DFT results

crystal  space group  case  theory  remark  result
wurtzite GaN  P6₃mc, no. 186  Cd_Ga-Ca_Ga pair, charge +1, spin 3/2, about C1 symmetry, nucleus: Ca with 4 N at 2.19 to 2.26 Å, part of the defect, 2.26 Å from the atom with the most spin  PBEsol on HSE06 geometries  a state with opposed spins is lower; the ground state is unsure  quadrupole coupling eQVzz/h of ⁴³Ca -1.58 MHz; net spin on the atom (in its Voronoi cell) 0.050 electrons
beta-Ga2O3  C2/m  Ca on Ga's site next to Hf on Ga's site, charge +1, spin 1/2, on the Ga site with 6 O at a mean 2.00 Å and the Ga site with 6 O at a mean 2.00 Å, about C1 symmetry, nucleus: Ca with 6 O at 2.15 to 2.31 Å, part of the defect, 2.29 Å from the atom with the most spin  hybrid DFT (HSE06)  -  quadrupole coupling eQVzz/h of ⁴³Ca -3.63 MHz; field-gradient asymmetry η 0.69; net spin on the atom (in its Voronoi cell) -0.001 electrons; net s spin on the atom (in its PAW sphere) -0.001 electrons; net d spin on the atom (in its PAW sphere) -0.001 electrons
diamond cubic Si  -  point defect Caᵢ, charge 0, spin 1, about C3v symmetry, nucleus: Ca with 10 Si at 2.56 to 2.82 Å, part of the defect and with the most spin  r2SCAN on HSE06 geometries  probably depends on the cell's size  quadrupole coupling eQVzz/h of ⁴³Ca -0.34 MHz; net spin on the atom (in its Voronoi cell) 0.118 electrons